We ran r2SCAN on orthorhombic Re2O5(SO4)2 (Pba2, #32) and found that its Kurtz–Perry effective second-harmonic generation coefficient dKP is 7.11 pm/V, its d_max for E(2ω) ∥ E(ω) is 9.58 pm/V and its Miller's delta is 0.660 pm/V.

We ran r2SCAN on tetragonal AgSiBO4 (I-4, #82) and found that its Kurtz–Perry effective second-harmonic generation coefficient dKP is 0.57 pm/V, its d_max for E(2ω) ∥ E(ω) is 0.77 pm/V and its Miller's delta is 0.068 pm/V.